TlCu2Te2 (space group I4/mmm, no. 139), DFT-r2SCAN optimised crystal structure | LAK + Boltzmann transport with a constant mean free path (remark: the same calculation in r2SCAN missed its lab check; the mean Hall coefficient's sign depends on the scattering that is assumed; so anisotropic that a polycrystal's value can lie far from the mean) | low-field Hall coefficient R_0 for H ∥ a at T = 295 K -1.37 ×10⁻¹⁰ m³/C | ordinary Hall resistivity per unit field ρ_H/B at 295 K for weak B along c (negative for electron-like conduction) 5.45 ×10⁻¹⁰ m³/C | direction-averaged ordinary low-field Hall coefficient R_H at 295 K (negative for electrons) 0.905 ×10⁻¹⁰ m³/C
cleavage of the Si–Si bond in the Si cluster model Si(OH)2F-SiH3 by aqueous HF2⁻, with 3 extra explicit water molecules and 1 M etchant, via an associative route | PBE0-D3(BJ)/SMD//B3LYP-D4 (remark: this method missed its lab check) | Gibbs free energy barrier at 25 °C (largest rise from the reactants or any preceding minimum) 66.7 kJ/mol | log₁₀(k_TST/s⁻¹) per bond (25 °C, [etchant] = 1 M) 1.1
amorphous multicomponent oxide with In, Ga and Zn cations in a mole ratio of 3:1:2, O atom (bonded to 1 In, 1 Ga and 1 Zn; 3.39 Å from the defect) at interstitial H (charge +1; as a hydroxyl; nearest metals Zn at 2.3 Å, Zn at 2.3 Å, In at 2.6 Å, In at 2.9 Å and In at 3.0 Å) | HSE06 on r2SCAN geometries (remark: such values missed their lab check; a learned potential made the glass) | C_Q (e²qQ/h) of ¹⁷O 5.63 MHz
O interstitial in amorphous In-Ga-Zn-O (In:Ga:Zn = 5:1:6), at a site where it rests at charge 0 as a peroxide ion, with O bonded to Zn at 1.97 Å, Zn at 1.99 Å, and O bonded to In at 2.15 Å, In at 2.24 Å, Fermi level at the conduction band minimum, against ½O2 | HISS (remark: a learned potential made the glass; not checked against measurements, and a related check on crystals missed; one site in one model) | defect formation energy E^f[X^q] for q = 0 0.71 eV | defect formation energy E^f[X^q] for q = -2 -0.87 eV
isolated neutral V–Pb atom pair, lowest-energy state found, zero impact parameter, as a function of c.m. collision energy | scalar-relativistic CCSD(T) (remark: not checked against measurements; lacks spin-orbit coupling, which matters here) | classical turning point at 1 eV 2.088 Å | classical turning point at 3 eV 1.939 Å | classical turning point at 30 eV 1.458 Å | classical turning point at 100 eV 1.162 Å
gas-phase reaction GaH2(SMe) → GaH + MeSH | PBE0-D3(BJ) | transition-state imaginary wavenumber (magnitude) 948 cm-1 | Ga···H separation in the TS structure for the bond undergoing scission 1.606 Å | Ga···S separation in the TS structure for the bond undergoing scission 2.528 Å | interatomic distance between sulfur and hydrogen in the transition state, for the bond that forms 1.856 Å
amorphous SiO2 with 4.1 OH/nm², band of the O-H stretch of OH bonded to Si (2 modes per cell) at the reacting site before the step O-H* + SiPh(OMe)3 → O-SiPh(OMe)2* + MeOH, computational cell 1.5 nm² in area | GGA-PBEsol (remark: not checked against measurements; one small patch, and a learned potential made the glass; rough, from few k-points) | IR intensity per cell summed over both in-plane directions 160 km/mol
loss of one O atom from adsorbed MoOCl2 to the Mo(321) surface, leaving MoCl2* and O* | rev-vdW-DF2 (remark: this method missed its lab check) | E_a from the adsorbed reactant 0.38 eV